Calculated properties

When Y2O3 (yttrium(III) oxide) [R-3] is calculated with HSE06, the magnetization M is 0.00 μ_B/atom.
When ScAl3 [P63/mmc] is calculated with r2SCAN, the degree of current spin polarization (negative when minority-spin dominated) is 0.00 %, the lowest intraband plasma frequency over all polarization directions is 5.03 eV, the plasma frequency maximized over polarization directions is 5.07 eV, the ρ × λ is 12.8 10⁻¹⁶ Ω m², the ρλ figure of merit along the optimum axis is 12.3 10⁻¹⁶ Ω m² and the ρ_0λ along the worst transport axis is 13.1 10⁻¹⁶ Ω m².